DFT results

Zr2MnIr2NiAl2 (P-4m2) / PET-OMat-S (machine-learned potential) / elastic tensor component C44: 70.48 GPa / Poisson's ratio (Voigt–Reuss–Hill average): 0.332 / longitudinal sound velocity vl (polycrystalline): 5.094 km s⁻¹ / shear sound speed (polycrystalline): 2.556 km s⁻¹ / Debye temperature from elastic constants: 344.4 K
rhombohedral Al6Zn2HfY3 (R3m) / PET-OMat-S (machine-learned potential) / elastic tensor component C44: 61.79 GPa / Poisson's ratio (Voigt–Reuss–Hill average): 0.197 / longitudinal sound velocity vl (polycrystalline): 5.587 km s⁻¹ / shear sound speed (polycrystalline): 3.430 km s⁻¹ / Debye temperature from elastic constants: 420.7 K
Fe3CoPdNi (P3m1) / DFT (PBEsol) / elastic tensor component C44: 61.88 GPa / Poisson's ratio (Voigt–Reuss–Hill average): 0.341 / longitudinal sound velocity vl (polycrystalline): 5.719 km s⁻¹ / shear sound speed (polycrystalline): 2.807 km s⁻¹ / Debye temperature from elastic constants: 413.6 K
tetragonal Sn2GeC (I-42d) / SevenNet-0 (machine-learned potential) / elastic tensor component C44: 25.72 GPa / Poisson's ratio (Voigt–Reuss–Hill average): 0.370 / empirical Vickers hardness estimate: 3.279 GPa / longitudinal sound velocity vl (polycrystalline): 4.164 km s⁻¹ / shear sound speed (polycrystalline): 1.889 km s⁻¹ / Debye temperature from elastic constants: 226.4 K
MnIr3Al2 (P-3m1) / PET-OMat-S (machine-learned potential) / elastic tensor component C44: 98.97 GPa / Poisson's ratio (Voigt–Reuss–Hill average): 0.289 / longitudinal sound velocity vl (polycrystalline): 5.177 km s⁻¹ / shear sound speed (polycrystalline): 2.818 km s⁻¹ / Debye temperature from elastic constants: 389.5 K
cubic Ir3Ge (Pm-3m) / hybrid DFT (HSE06) / elastic tensor component C44: 171.4 GPa / Poisson's ratio (Voigt–Reuss–Hill average): 0.359 / longitudinal sound velocity vl (polycrystalline): 4.821 km s⁻¹ / shear sound speed (polycrystalline): 2.263 km s⁻¹ / Debye temperature from elastic constants: 313.7 K
trigonal SnZrHfSe6 (P3m1) / MACE-MPA-0 (machine-learned potential) (remark: doubtful: it relaxed to a cell whose proportions differ from the given one's by over 8%) / elastic tensor component C44: 13.43 GPa / Poisson's ratio (Voigt–Reuss–Hill average): 0.324 / longitudinal sound velocity vl (polycrystalline): 3.554 km s⁻¹ / shear sound speed (polycrystalline): 1.812 km s⁻¹ / Debye temperature from elastic constants: 205.1 K
tetragonal GaIn2PAs2 (I-4m2) / DFT-LDA / elastic tensor component C44: 45.29 GPa / Poisson's ratio (Voigt–Reuss–Hill average): 0.279 / empirical Vickers hardness estimate: 5.224 GPa / longitudinal sound velocity vl (polycrystalline): 4.598 km s⁻¹ / shear sound speed (polycrystalline): 2.544 km s⁻¹ / Debye temperature from elastic constants: 289.1 K
cubic CoRh7 (Fm-3m) / hybrid DFT (HSE06) (remark: not the ground state) / elastic tensor component C44: 189.6 GPa / maximum atom-resolved spin moment: 2.515 μ_B / Poisson's ratio (Voigt–Reuss–Hill average): 0.256 / longitudinal sound velocity vl (polycrystalline): 6.231 km s⁻¹ / shear sound speed (polycrystalline): 3.569 km s⁻¹ / Debye temperature from elastic constants: 496.3 K
trigonal Be4Hg2Se3Te3 (P3m1) / DFT (PBEsol) / elastic tensor component C44: 23.82 GPa / Poisson's ratio (Voigt–Reuss–Hill average): 0.301 / longitudinal sound velocity vl (polycrystalline): 3.809 km s⁻¹ / shear sound speed (polycrystalline): 2.030 km s⁻¹ / Debye temperature from elastic constants: 236.7 K
Ba2MnSO6 (P4/mmm) / MACE-MPA-0 (machine-learned potential) (remark: not the ground state) / elastic tensor component C44: 85.17 GPa / Poisson's ratio (Voigt–Reuss–Hill average): 0.220 / longitudinal sound velocity vl (polycrystalline): 5.998 km s⁻¹ / shear sound speed (polycrystalline): 3.592 km s⁻¹ / Debye temperature from elastic constants: 499.8 K
rhombohedral GaVO2 (R-3m) / MACE-MPA-0 (machine-learned potential) (remark: doubtful: it relaxed to a cell whose proportions differ from the given one's by over 8%) / elastic tensor component C44: 45.52 GPa / Poisson's ratio (Voigt–Reuss–Hill average): 0.239 / longitudinal sound velocity vl (polycrystalline): 5.653 km s⁻¹ / shear sound speed (polycrystalline): 3.309 km s⁻¹ / Debye temperature from elastic constants: 469.0 K